| Compound | Space group | Case | Theory | Result |
|---|---|---|---|---|
| Si in strained Al$_{35}$Ga$_{11}$B$_2$N$_{48}$ (ε = −1.5%) | - | - | HSE (32% exact exchange) with Kumagai-Oba charge correction | (+/−) level depth 0.209 eV; optical ionisation energy (E$_{opt}$) 1.65 eV |
| Ba$_2$ScO$_2$(BO$_3$) | Pnma | - | DFT-r2SCAN | volume 14.0 Å³ per atom |
| MoAlB MAB phase | - | - | DFT-r2SCAN | total magnetic moment per atom 0.00 Bohr magnetons per atom |
| LaThAu$_2$ | Amm2 | (111) facet | DFT-r2SCAN | γ$_{surf}$ 0.91 J m-2 |